Computed values

| Compound | Space group | Case | Method | Remark | E_form [eV] |
|---|---|---|---|---|---|
| alpha-Ta2C | - | neutral vacant C site (Va_C), C-rich chemical potentials, 27 atoms per supercell, biaxial ε_∥ = -1.5% in (0001) | r2SCAN | doubtful: it includes the strain energy of another functional's geometry | 3.09 |
| CoNiSi4 | R-3m | neutral Co antisite on the Si site (Co_Si) (4-fold site), 24-atom simulation cell, with respect to the elemental phases | PET-OMat-S (machine-learned potential) | - | 0.91 |
| FeCoNi | I4mm | neutral Co antisite on the Fe site (Co_Fe), 27-atom simulation cell, with respect to the elemental phases | PBEsol | - | -0.04 |
| alpha-MoTe2 | - | neutral vacant Mo site (Va_Mo), Te-rich limit, 24-atom supercell | rVV10 | - | 2.16 |